Calculated properties

Cs1 I6 Rb1 Sn1 (space group #131) | PET-OMat-S (machine-learned potential) | highest zone-centre vibration of the computed cell: 150.4 cm⁻¹
As1 La1 P1 Ru2 (space group #107) | PBEsol | density of states within about 0.2 eV of the Fermi level: 0.510 states/eV per atom | shear modulus (Hill average): 67.70 GPa | Young's modulus (Hill average): 169.8 GPa | elastic constant C11: 280.6 GPa | elastic constant C12: 117.8 GPa | elastic constant C13: 85.24 GPa
chlorogermane (space group #36), with the lattice vectors of SiH₃Cl | HSE06+D3 | calculated band gap: 6.13 eV
C₅H₄N₂O₃Te₂ (space group #2), P = 2 GPa | HSEsol | calculated smallest direct gap: 2.585 eV
Sc4PdCo3 (space group R-3m) | MACE-MPA-0 (machine-learned potential) | shear modulus (Hill average): 50.63 GPa | Young's modulus (Hill average): 132.9 GPa | elastic constant C11: 181.1 GPa | elastic constant C12: 82.88 GPa | elastic constant C13: 89.56 GPa | elastic constant C33: 179.0 GPa
Mo6 Ti1 (space group #69) | EAM (force field) | lowest optical phonon at the zone centre (negative if imaginary): 60.07 cm⁻¹
Ba1 Pb1 Se1 Te1 (space group #160) | HSE06 | formation energy: -1.33 eV per atom
Al (space group P6/mmm) | EAM (force field) | bulk modulus: 79 GPa [experimental value: Al (Fm-3m): bulk modulus = 70 GPa]